Simulation summary

r²SCAN+D4 run on Li2TlBiO4 in I-42m finished: total (electronic + ionic) dielectric constant = 24.1